DFT results

aqueous cleavage of the Si-N bond of Si(OH)-NH at a corner of the cage Si4(NH)6, whose other corners bear H (a cluster model of silicon nitride) by water, direct pathway with no adduct intermediate, in pure water, 3 extra water molecules treated explicitly
functional: PBE0-D3(BJ)/SMD//B3LYP-D4
remark: this method missed its lab check; ωB97M-V's Si-N barriers are far below those from measured etch rates
maximum Gibbs energy rise from the reactants or any minimum to a later transition state at 25 °C: 56.0 kJ/mol
log₁₀(k_TST/s⁻¹) per bond (pure H₂O, 25 °C): 3.0

aqueous cleavage of the Ge-O bond of GeH2(GeH3)-OH (a cluster model of germanium) by HF2⁻, microsolvated by 3 extra waters, 1 mol/L etchant, associative route, not the most favorable path found
functional: r²SCAN-D4/SMD//B3LYP-D4
remark: this method missed its lab check; rough, as a constrained structure stands in for a saddle
maximum Gibbs energy rise from the reactants or any minimum to a later transition state at 25 °C: 57.4 kJ/mol

Si nitride Si-N bond cleavage by HF + H3O⁺ (Si(NH2)3-NHSi(OH)3 cluster, water as solvent), associative alternative to the most favorable pathway found, 1 M etchant as a preformed complex, 3 added explicit waters
functional: ωB97M-V/C-PCM//B3LYP-D4
remark: this method missed its lab check; ωB97M-V's Si-N barriers are far below those from measured etch rates
maximum Gibbs energy rise from the reactants or any minimum to a later transition state at 25 °C: 111.5 kJ/mol

aqueous cleavage of the Si-O bond of Si-OH at a corner of the cube Si8O12, whose other corners bear H (a cluster model of SiO2) by HF with H3O⁺, explicit solvation by 3 extra waters, 1 molar etchant in preassociated form, associative channel
functional: ωB97M-V/SMD//B3LYP-D4
remark: this method missed its lab check
maximum Gibbs energy rise from the reactants or any minimum to a later transition state at 25 °C: 71.4 kJ/mol
base-10 logarithm of the per-bond Eyring rate in s⁻¹ at 25 °C and a pre-associated etchant concentration of 1 mol L⁻¹: 0.3

aqueous cleavage of the Si-Si bond of Si(AsH2)(SiH3)(OH)-SiH3 (a cluster model of silicon with arsenic) by F⁻, microsolvated by 3 extra waters, 1 mol/L etchant, associative route, not the most favorable path found
functional: ωB97M-V/SMD//B3LYP-D4
remark: this method missed its lab check
maximum Gibbs energy rise from the reactants or any minimum to a later transition state at 25 °C: 68.0 kJ/mol

aqueous cleavage of the Si-Si bond of SiH(OH)-SiH2 in the ring SiH(OH)(SiH2)3 (a cluster model of amorphous silicon) by HF2⁻, microsolvated by 3 extra waters, 1 mol/L etchant, associative route
functional: PBE0-D3(BJ)/SMD//B3LYP-D4
remark: this method missed its lab check
maximum Gibbs energy rise from the reactants or any minimum to a later transition state at 25 °C: 50.3 kJ/mol
log10 k (Eyring, per bond, k in s⁻¹, 25 °C, 1 M etchant): 4.0

breaking of the germanium–silicon bond of Ge(OSiH3)3-SiH3, a cluster mimicking SiGe covered by its native oxide, by the HF2⁻ ion in water, microsolvated by 3 extra waters, 1 mol/L etchant, associative route
functional: PBE0-D3(BJ)/SMD//B3LYP-D4
remark: this method missed its lab check; B3LYP-D4 and ωB97M-V disagree, so the saddle may be misplaced; ωB97M-V's barriers for Ge and SiGe are far above those from measured etch rates
maximum Gibbs energy rise from the reactants or any minimum to a later transition state at 25 °C: 171.2 kJ/mol
log10 k (Eyring, per bond, k in s⁻¹, 25 °C, 1 M etchant): -17.2

aqueous oxidation of the Si-Si bond of SiH3-SiH3 (a cluster model of silicon) by H2O2 with NH3, nonconcerted oxidation, 3 additional explicit H₂O, 1 M preformed etchant complex
functional: r²SCAN-D4/SMD//B3LYP-D4
remark: this method missed its lab check
maximum Gibbs energy rise from the reactants or any minimum to a later transition state at 25 °C: 54.3 kJ/mol
base-10 logarithm of the per-bond Eyring rate in s⁻¹ at 25 °C and a pre-associated etchant concentration of 1 mol L⁻¹: 3.3

Si-C bond breaking by HF2⁻ in the water-solvated Si(OH)3-CH3 cluster model of a low-permittivity organosilicate, microsolvated by 3 extra waters, 1 mol/L etchant, associative route
functional: ωB97M-V/C-PCM//B3LYP-D4
remark: this method missed its lab check; B3LYP-D4 and ωB97M-V disagree, so the saddle may be misplaced
maximum Gibbs energy rise from the reactants or any minimum to a later transition state at 25 °C: 158.1 kJ/mol
log10 k (Eyring, per bond, k in s⁻¹, 25 °C, 1 M etchant): -14.9

the aqueous cleavage of the Si-O bond of Si(OH)2F-OSi(OH)3 (a cluster model of SiO2) by acid hydrolysis with H3O⁺, 3 further explicit waters, etchant at 1 mol/L, associative path
functional: LC-ωPBE-D3(BJ)/SMD//B3LYP-D4
remark: this method missed its lab check; probably too high, as the hydronium must stay beside the bond
maximum Gibbs energy rise from the reactants or any minimum to a later transition state at 25 °C: 79.0 kJ/mol
log10 k (Eyring, per bond, k in s⁻¹, 25 °C, 1 M etchant): -1.0

aqueous-phase Si–H scission by HF2⁻ in the SiH(SiH3)2-H cluster model of Si, no further explicit waters, etchant at 1 mol/L, associative path
functional: ωB97M-V/SMD//B3LYP-D4
remark: this method missed its lab check; with so few waters the separated reactants lie too high, so the etchant seems too reactive
maximum Gibbs energy rise from the reactants or any minimum to a later transition state at 25 °C: 75.1 kJ/mol
log10 k (Eyring, per bond, k in s⁻¹, 25 °C, 1 M etchant): -0.4
log_10 of the per-bond second-order Eyring rate constant (M⁻¹ s⁻¹) at 25 °C in the dilute limit: -0.4

aqueous oxidation of the Si-As bond of Si(OH)3-AsH2 (a cluster model of arsenic-doped silicon) by peracetic acid, 3 extra explicit H2O, [etchant] = 1 M, multistep oxidation pathway
functional: ωB97M-V/SMD//B3LYP-D4
remark: this method missed its lab check; B3LYP-D4 and ωB97M-V disagree, so the saddle may be misplaced
maximum Gibbs energy rise from the reactants or any minimum to a later transition state at 25 °C: 88.1 kJ/mol
log10 k (Eyring, per bond, k in s⁻¹, 25 °C, 1 M etchant): -2.6
log_10 of the per-bond second-order Eyring rate constant (M⁻¹ s⁻¹) at 25 °C in the dilute limit: -2.6

rupture of the Si–Cl bond of the post-halogen-etch silicon model cluster Si(SiH3)3–Cl by NH3(aq), microsolvated by 3 extra waters, 1 mol/L etchant, associative route
functional: r²SCAN-D4/SMD//B3LYP-D4
remark: this method missed its lab check; rough, as its top isn't a saddle
maximum Gibbs energy rise from the reactants or any minimum to a later transition state at 25 °C: 51.0 kJ/mol
log10 k (Eyring, per bond, k in s⁻¹, 25 °C, 1 M etchant): 3.9

the aqueous cleavage of the Si-N bond of Si(NHSiH3)2(NH2)-NH2 (a cluster model of silicon nitride) by HF, 3 further explicit waters, etchant at 1 mol/L, an alternative to the lowest path found, associative path
functional: ωB97M-V/C-PCM//B3LYP-D4
remark: this method missed its lab check; ωB97M-V's Si-N barriers are far below those from measured etch rates
maximum Gibbs energy rise from the reactants or any minimum to a later transition state at 25 °C: 27.9 kJ/mol

rupture of the Si–N bond of Si(OH)3-NH2 (a molecular model of silicon nitride) by the OH⁻ anion together with the N(CH3)4⁺ cation in water, explicit solvation by 3 extra waters, 1 molar etchant in preassociated form, associative channel
functional: ωB97M-V/SMD//B3LYP-D4
remark: this method missed its lab check; ωB97M-V's Si-N barriers are far below those from measured etch rates
maximum Gibbs energy rise from the reactants or any minimum to a later transition state at 25 °C: 49.0 kJ/mol
base-10 logarithm of the per-bond Eyring rate in s⁻¹ at 25 °C and a pre-associated etchant concentration of 1 mol L⁻¹: 4.2

Si–N bond scission by HF in water for the SiH(NH2)2–NHSiH3 cluster model of H-rich SiN_x or polysilazane, microsolvated by 3 extra waters, 1 mol/L etchant, associative route
functional: r²SCAN-D4/SMD//B3LYP-D4
remark: this method missed its lab check; probably overstates the barrier, as another protonated group would leave first; ωB97M-V's Si-N barriers are far below those from measured etch rates
maximum Gibbs energy rise from the reactants or any minimum to a later transition state at 25 °C: 57.7 kJ/mol
log10 k (Eyring, per bond, k in s⁻¹, 25 °C, 1 M etchant): 2.7

the aqueous oxidation of the Si-Si bond of SiH(SiH3)(OH)-SiH3 (a cluster model of silicon) by H2O2, 3 further explicit waters, etchant at 1 mol/L, an alternative to the lowest path found, multistep oxidation
functional: ωB97M-V/C-PCM//B3LYP-D4
remark: this method missed its lab check
maximum Gibbs energy rise from the reactants or any minimum to a later transition state at 25 °C: 110.5 kJ/mol

the aqueous cleavage of the Si-O bond of Si(OSiH3)2(SiH3)-OSiH3 (a cluster model of silicon's native oxide) by water, 3 further explicit waters, in pure water, associative path
functional: PBE0-D3(BJ)/SMD//B3LYP-D4
remark: this method missed its lab check
maximum Gibbs energy rise from the reactants or any minimum to a later transition state at 25 °C: 91.2 kJ/mol
log₁₀(k_TST/s⁻¹) per bond (pure H₂O, 25 °C): -3.2

aqueous cleavage of the Si-N bond of Si(SiH3)(NH2)2-NHSiH3 (a cluster model of silicon-rich nitride) by water (helped by H3PO4), microsolvated by 3 extra waters, 1 mol/L etchant, associative route
functional: PBE0-D3(BJ)/SMD//B3LYP-D4
remark: this method missed its lab check; probably overstates the barrier, as another protonated group would leave first; ωB97M-V's Si-N barriers are far below those from measured etch rates
maximum Gibbs energy rise from the reactants or any on- or off-path minimum to a later transition state at 25 °C: 50.1 kJ/mol
log10 k (Eyring, per bond, k in s⁻¹, 25 °C, 1 M etchant): 4.0

the aqueous cleavage of the Si-N bond of Si(NH2)2F-NH2 (a cluster model of silicon nitride) by F⁻, 3 further explicit waters, etchant at 1 mol/L, associative path
functional: ωB97M-V/C-PCM//B3LYP-D4
remark: this method missed its lab check; ωB97M-V's Si-N barriers are far below those from measured etch rates
maximum Gibbs energy rise from the reactants or any minimum to a later transition state at 25 °C: 82.6 kJ/mol
log10 k (Eyring, per bond, k in s⁻¹, 25 °C, 1 M etchant): -1.7

reaction of the OH⁻ anion with Si(OSiH3)2F–OSiH3 (model compound for SiO2) that cleaves the Si–O linkage in water, microsolvated by 3 extra waters, 1 mol/L etchant, associative route
functional: LC-ωPBE-D3(BJ)/SMD//B3LYP-D4
remark: this method missed its lab check
maximum Gibbs energy rise from the reactants or any minimum to a later transition state at 25 °C: 50.6 kJ/mol
log10 k (Eyring, per bond, k in s⁻¹, 25 °C, 1 M etchant): 3.9

aq. HO2⁻ oxidation of Ge(OH)3-SiH3 (Ge-Si bond, cluster model for SiGe), 3 extra explicit H2O, [etchant] = 1 M, multistep oxidation pathway
functional: LC-ωPBE-D3(BJ)/SMD//B3LYP-D4
remark: this method missed its lab check; ωB97M-V's barriers for Ge and SiGe are far above those from measured etch rates
maximum Gibbs energy rise from the reactants or any minimum to a later transition state at 25 °C: 93.7 kJ/mol
log10 k (Eyring, per bond, k in s⁻¹, 25 °C, 1 M etchant): -3.6

H3PO4 attack on a Ge(OH)2F-OSiH3 cluster representing oxidized SiGe with Ge–O bond rupture in aqueous medium, microsolvated by 3 extra waters, 1 mol/L etchant, associative route
functional: LC-ωPBE-D3(BJ)/SMD//B3LYP-D4
remark: this method missed its lab check
maximum Gibbs energy rise from the reactants or any minimum to a later transition state at 25 °C: 49.0 kJ/mol
log10 k (Eyring, per bond, k in s⁻¹, 25 °C, 1 M etchant): 4.2

the aqueous cleavage of the Si-Si bond of Si(OH)2-Si on an edge of a ten-atom cage cut from silicon and capped with H, as on a (100) face (a cluster model of silicon) by F⁻, 3 further explicit waters, etchant at 1 mol/L, associative path
functional: r²SCAN-D4/SMD//B3LYP-D4
remark: this method missed its lab check
maximum Gibbs energy rise from the reactants or any minimum to a later transition state at 25 °C: 31.8 kJ/mol
log10 k (Eyring, per bond, k in s⁻¹, 25 °C, 1 M etchant): 7.2

the aqueous cleavage of the Si-Br bond of SiH3-Br by HF, 3 further explicit waters, etchant at 1 mol/L, an alternative to the lowest path found, direct path with no adduct
functional: r²SCAN-D4/SMD//B3LYP-D4
remark: this method missed its lab check
maximum Gibbs energy rise from the reactants or any minimum to a later transition state at 25 °C: 28.2 kJ/mol

hydrolytic Si–N bond scission by H3O⁺ in aqueous acid for silicon oxynitride modeled as the Si(OSiH3)(NH2)2-NHSiH3 cluster, microsolvated by 3 extra waters, 1 mol/L etchant, associative route
functional: ωB97M-V/C-PCM//B3LYP-D4
remark: this method missed its lab check; probably overstates the barrier, as another protonated group would leave first; ωB97M-V's Si-N barriers are far below those from measured etch rates
maximum Gibbs energy rise from the reactants or any minimum to a later transition state at 25 °C: 58.7 kJ/mol
log10 k (Eyring, per bond, k in s⁻¹, 25 °C, 1 M etchant): 2.5

aqueous cleavage of the B-O bond of B(OH)2-OSi(OH)3 (a cluster model of borosilicate glass) by water (helped by NH4⁺), microsolvated by 3 extra waters, 1 mol/L etchant, associative route
functional: r²SCAN-D4/SMD//B3LYP-D4
remark: this method missed its lab check
maximum Gibbs energy rise from the reactants or any minimum to a later transition state at 25 °C: 51.6 kJ/mol
log10 k (Eyring, per bond, k in s⁻¹, 25 °C, 1 M etchant): 3.7

wet-etch reaction in which liquid water breaks the Ge-Ge bond of germanium modeled as a Ge(GeH3)F2-GeH3 cluster, direct pathway with no adduct intermediate, in pure water, 3 extra water molecules treated explicitly
functional: r²SCAN-D4/SMD//B3LYP-D4
remark: this method missed its lab check; ωB97M-V's barriers for Ge and SiGe are far above those from measured etch rates
maximum Gibbs energy rise from the reactants or any minimum to a later transition state at 25 °C: 133.4 kJ/mol
log₁₀(k_TST/s⁻¹) per bond (pure H₂O, 25 °C): -10.6

the aqueous cleavage of the Si-O bond of SiH(OH)2-OSiH3 (a cluster model of hydrogen silsesquioxane) by HF, 3 further explicit waters, etchant at 1 mol/L, associative path
functional: PBE0-D3(BJ)/SMD//B3LYP-D4
remark: this method missed its lab check
maximum Gibbs energy rise from the reactants or any minimum to a later transition state at 25 °C: 55.6 kJ/mol
log10 k (Eyring, per bond, k in s⁻¹, 25 °C, 1 M etchant): 3.1

aqueous-phase Sn–O bond scission via O-attack of NH2OH on the SnO2 model cluster Sn(OH)3-OSn(OH)3, explicit solvation by 3 extra H2O, etchant conc. 1 M, alternate mechanism to the lowest found, via initial addition of the new ligand to the metal
functional: LC-ωPBE-D3(BJ)/SMD//B3LYP-D4
remark: this method missed its lab check; the metal has fewer neighbors than in many solids, so may react far more easily than its film; the metal may hold too few waters; ωB97M-V's barriers on metals are below measured ones; forms with a further bridge, which can be much lower, were left out
maximum Gibbs energy rise from the reactants or any minimum to a later transition state at 25 °C: 65.3 kJ/mol

aqueous cleavage of the B-O bond of B(OH)2-OSi(OH)3 (a cluster model of borosilicate glass) by water (helped by H2PO4⁻), microsolvated by 3 extra waters, 1 mol/L etchant, associative route, not the most favorable path found
functional: ωB97M-V/C-PCM//B3LYP-D4
remark: this method missed its lab check
maximum Gibbs energy rise from the reactants or any minimum to a later transition state at 25 °C: 28.1 kJ/mol

aqueous cleavage of the B-O bond of B(OH)2-OPO(OH)2 (a cluster model of borophosphosilicate glass) by HF2⁻, microsolvated by 3 extra waters, 1 mol/L etchant, associative route
functional: LC-ωPBE-D3(BJ)/SMD//B3LYP-D4
remark: this method missed its lab check
maximum Gibbs energy rise from the reactants or any minimum to a later transition state at 25 °C: 34.9 kJ/mol
log10 k (Eyring, per bond, k in s⁻¹, 25 °C, 1 M etchant): 6.7